{"formula": "GaAl2P2As", "sg": "#156", "case": "+3% biaxial strain in the (0001) plane", "xc": "GLLB-SC", "electron effective mass [m_e]": 0.16}
{"formula": "CdBeSSe", "sg": "#156", "xc": "DFT (LDA)", "electron effective mass [m_e]": 0.18}
{"formula": "rutile SnO2", "xc": "DFT-PBE", "electron effective mass [m_e]": 0.17, "measured": "electron mass 0.3 m_e (density-of-states)"}
{"formula": "BeZnSe2", "sg": "#160", "xc": "DFT-r2SCAN", "remark": "doubtful", "electron effective mass [m_e]": 0.36}
{"formula": "spinel MgGa2O4", "sg": "#227", "xc": "GLLB-SC", "electron effective mass [m_e]": 0.35}
{"formula": "T2-MgAl2C2", "xc": "SCAN", "electron effective mass [m_e]": 0.36}
{"formula": "B1 SrTe", "case": "-0.8% biaxial strain in the (001) plane", "xc": "GLLB-SC", "remark": "doubtful", "electron effective mass [m_e]": 0.36}
{"formula": "Ga2S3", "sg": "#167", "xc": "rSCAN", "electron effective mass [m_e]": 0.10}
{"formula": "CaAl2C2", "sg": "#164", "xc": "DFT-PBE", "electron effective mass [m_e]": 0.39}
{"formula": "Al3NP2", "sg": "P3m1", "xc": "TPSS", "electron effective mass [m_e]": 0.19}
{"formula": "ordered Ga0.5Al0.5P", "sg": "#115", "xc": "DFT-r2SCAN", "electron effective mass [m_e]": 0.45}
{"formula": "TlBiTeSe", "sg": "#12", "xc": "rev-vdW-DF2", "electron effective mass [m_e]": 0.10}
{"formula": "antifluorite Na2S", "case": "at 8 GPa", "xc": "GLLB-SC", "electron effective mass [m_e]": 0.37}
{"formula": "InAlP2", "sg": "P-4m2", "case": "on the lattice of GaAlP2", "xc": "DFT-PBE", "electron effective mass [m_e]": 0.34}
{"formula": "rock-salt BaTe", "sg": "Fm-3m", "case": "-1.5% uniaxial strain along [110]", "xc": "DFT-PBEsol", "remark": "doubtful", "electron effective mass [m_e]": 0.35}
{"formula": "ordered AlP0.5Sb0.5", "sg": "#115", "case": "+1.5% uniaxial strain along [001], other dimensions held", "xc": "DFT-PBEsol", "remark": "doubtful", "electron effective mass [m_e]": 0.27}